Calculated properties

formula & symmetry & method & harmonic mean of the directional hole effective masses [m0] \\
\hline
Na2Te & Fm-3m & GLLB-SC & 0.850 \\